DFT results

[DFT (PBEsol)] ruthenium(0001) carrying a quarter monolayer of oxygen in hcp hollows, (2×2), band of the antisymmetric Ru-C stretch of CH bonded to two C and Ru (mixed with the skeletal bend at CH bonded to two C and Ru; the higher in wavenumber of 2 such; one mode per cell) at the reacting site after the step RuCp2 → C10H9Ru* + H* (RuCp2 dissociates at a C-H bond of a ring), slab model with a cell area of 1.0 nm² (remark: the product may have lower forms): bond length averaged over the stretching bonds = 2.156 Å
[HISS] antiferrodistortive TiSrO3, missing Ti atom, overall spin moment 0 μB when the defect charge is -2, 1 μB when it is -3, metastable arrangement when it is -2 (remark: one charge is never the lowest (negative U); depends on the cell's size; may include a distortion of the host itself; this method missed its lab check): (-2/-3) defect level above the top of the valence band = 1.99 eV, (-2/-3) defect level below the bottom of the conduction band = 2.07 eV
[DFT (PBEsol)] non-polar orthorhombic Hf0.75Zr0.25O2 (space group Pbcn) doped with 3.12 cat.% Ge, fully relaxed, single Hf23Zr8GeO64 SQS (remark: not checked against measurements): minimum pseudocubic lattice parameter = 4.915 Å, intermediate pseudo-cubic cell parameter = 5.183 Å, longest cell edge in the pseudocubic setting = 5.685 Å
[DD-RSH-CAM] ordered Hf0.5Zr0.5O2 in No. 65, substitutional Ba on the Zr site (remark: this charge state isn't settled): shortest Ba–O bond length, q = +2 = 2.36 Å, Ba off-site displacement, q = +2 = 0.57 Å, shortest Ba–O bond length, q = -1 = 2.39 Å, Ba off-site displacement, q = -1 = 0.44 Å, shortest Ba–O bond length, q = -2 = 2.40 Å, Ba off-site displacement, q = -2 = 0.31 Å